Simulation summary

formula  space group  case  functional  remark  result
GdNbO4  I41/amd  on the lattice of GdVO4  DFT-PBEsol  -  maximum local spin moment 6.844 Bohr magnetons
monoclinic ordered Zr0.5Ti0.5Ta2Mo3  C2/m  at 2.5 gigapascals  DFT-r2SCAN  -  min. optical phonon freq. at Γ (imag. as negative) 107.4 cm⁻¹
tetragonal KAgTe  P4/nmm  -  DFT-r2SCAN  -  calculated Eg 1.3 eV
RbAgHfF6  P312  -  DFT-PBEsol  -  C33 18.96 GPa; C44 9.39 GPa; isotropic Poisson ratio (VRH) 0.354; longitudinal sound velocity vl (polycrystalline) 2.586 km s⁻¹; transverse sound velocity vt of the polycrystalline aggregate 1.228 km s⁻¹; Debye temperature ΘD from the average sound velocity 151.5 K
AgCuCdSiS4  I-4  -  DFT-PBEsol  doubtful  total (electronic + ionic) dielectric constant 10
tetragonal ScZr2Zn  I-4m2  -  DFT-HSE06  -  min. optical phonon freq. at Γ (imag. as negative) -71.47 cm⁻¹
monoclinic RbPbSbBr4Cl2  C2  -  DFT (LDA)  doubtful: it relaxed to a cell whose proportions differ from the given one's by over 8%  V/N 35 Å³ per atom
rhombohedral Fe2Mn2Al  R-3m  -  DFT-PBEsol  -  min. optical phonon freq. at Γ (imag. as negative) 220.1 cm⁻¹
orthorhombic TiCoZn  Cmcm  -  DFT-PBEsol  -  density of states within about 0.2 eV of the Fermi energy 0.587 states/eV per atom; G_Hill 73.22 GPa; E_Hill 191.7 GPa; isotropic Poisson ratio (VRH) 0.309; longitudinal sound velocity vl (polycrystalline) 6.022 km s⁻¹; transverse sound velocity vt of the polycrystalline aggregate 3.164 km s⁻¹
Sr2PtSe  P4/mmm  -  PET-MAD-S 1.6 (machine-learned potential)  without LO-TO splitting  ω_max(Γ) 154 cm⁻¹
tetragonal BePbZn2S4  I-42m  -  DFT-PBEsol  -  V/N 20 Å³ per atom
tetragonal Ta2Si  I4/mcm  +2.4% isotropic strain within the (110) plane  OFR2  -  V/N 16 Å³ per atom
trigonal Ga2Al2N3P  P3m1  -  SevenNet-l3i5 (machine-learned potential)  -  G_Hill 39.23 GPa; E_Hill 106.5 GPa; C11 176.7 GPa; C12 72.86 GPa; C13 102.3 GPa; C33 242.6 GPa
orthorhombic Mg2Pd2Al  Immm  -  PET-OMat-S (machine-learned potential)  -  formation energy per atom -0.6 eV per atom
cubic SrLu2Se4  Fd-3m  -  DFT-r2SCAN  -  min. optical phonon freq. at Γ (imag. as negative) 44.45 cm⁻¹; one-third of the trace of the high-frequency dielectric tensor 5.113; polarization-averaged long-wavelength refractive index 2.261; birefringence Δn (ne − no) 0.000
tetragonal ordered Cs0.5Rb0.5LiS  P4mm  -  SG4  -  C13 13.96 GPa; C33 25.29 GPa; C44 12.72 GPa; isotropic Poisson ratio (VRH) 0.219; longitudinal sound velocity vl (polycrystalline) 3.486 km s⁻¹; transverse sound velocity vt of the polycrystalline aggregate 2.092 km s⁻¹
monoclinic CdY4Se7  Cm  -  evGW0@PBEsol  -  calculated Eg 1.7 eV
triclinic Ag2CuAsO4  P1  -  DFT-r2SCAN  -  formation energy per atom -0.8 eV per atom
PbHgSeTe  P-6m2  -  v2-sregTM  -  density of states within about 0.2 eV of the Fermi energy 0.120 states/eV per atom
Pb2Hg2SeTe3  R-3m  -  DFT-PBEsol  -  V/N 29 Å³ per atom
orthorhombic NiCd3O4  Pmmm  -  DFT-r2SCAN  -  highest Gamma-point phonon wavenumber of the calculated cell 529.6 cm⁻¹; maximum local spin moment 1.658 Bohr magnetons
trigonal Ni2AuSn2  P3m1  at 3 gigapascals  MACE-MPA-0 (machine-learned potential)  -  min. optical phonon freq. at Γ (imag. as negative) 75.52 cm⁻¹
trigonal SrV2PdSe8  P-3  -  SOGGA11  doubtful: the gap is so narrow that the bands may be inverted  average electron effective mass 0.55 m₀
rhombohedral ordered PbS0.4Se0.4Te0.2  R3m  -  PET-OMat-S (machine-learned potential)  without LO-TO splitting  ω_max(Γ) 209 cm⁻¹